1. a Si vacancy near the interface of SiO2 on Si(001) (model 3), 8.8 Å into the Si from interface 2, at a site bonded to 4 Si: HSE (remark: one site in one model; a nearby site is lower; a lower state of another sort isn't counted; the defect moves or rebonds away from this site; the carrier is trapped on other atoms nearby; this method missed its lab check; includes rebonding) defect level for the vertical transition from charge -1 to -2, measured from the silicon valence band edge 1.33 eV, structural relaxation energy after vertical charging, q = -1 to q = -2 0.26 eV, defect level for the vertical transition from charge -2 to -1, measured from the silicon valence band edge 0.83 eV, structural relaxation energy after vertical charging, q = -2 to q = -1 0.24 eV, ΔQ (-1/-2) 2.9 amu^½ Å